Task: estimate the ωB97M-V//ωB97X-D3(BJ) result for gaseous Mn(CO) (name: carbonylmanganese) (remark: spin-contaminated).
Answer: Mn(4s) character of the attached electron's orbital at the anion's equilibrium geometry 78 %, Mn(3d) character of the attached electron's orbital at the anion's equilibrium geometry 10 %, contribution from outside the free atoms' occupied shells to the extra electron's orbital in the optimised anion 9 % and √⟨r²⟩ of the excess-electron orbital at the anion's equilibrium structure 2.3 Å